Calculated properties

Compound	Case	Functional	Remark	Result
OH-terminated SiO2(101) (α-cristobalite, single silanols, 4.9 OH nm⁻²)	etch step (*O)3Si(OCH3) + HF(g) + H2O(g) → (*O)3SiF + CH3OH(g) + H2O(g) (HF replacing OCH3, with H2O as the proton's relay), A_cell = 1.63 nm²	transition-state theory on r²SCAN+rVV10	this method missed its lab check on barriers	log base 10 of the per-second reaction rate constant of the adsorbed species at 25 °C -8.1; log base 10 of the per-second reaction rate constant of the adsorbed species at 250 °C -0.1; log base 10 of the per-second reaction rate constant of the adsorbed species at 600 °C 4.2
2×1-reconstructed clean Si(001)	reaction Si2H6(g) → Si2H5* + H* (dissociative adsorption) at neighbouring atoms of two dimers in one row (bare Si and bare Si), in-plane supercell area 2.36 nm²	transition-state theory on rev-vdW-DF2//r²SCAN+rVV10	r2SCAN+rVV10 missed its lab check on barriers	log10[k(800 °C)/s⁻¹], starting from the adsorbed state 10.7; log10[k(1000 °C)/s⁻¹], starting from the adsorbed state 10.8
2×1-reconstructed clean Si(001)	reaction AsH3(g) → AsH2* + H* (dissociative adsorption) at neighbouring atoms of two dimers in one row (bare Ge and bare Ge), in-plane supercell area 2.36 nm²	transition-state theory on r²SCAN+rVV10	this method missed its lab check on barriers; a state with two lone dangling bonds may have a lower, spin-polarized form	log10[k(1000 °C)/s⁻¹], starting from the adsorbed state 10.9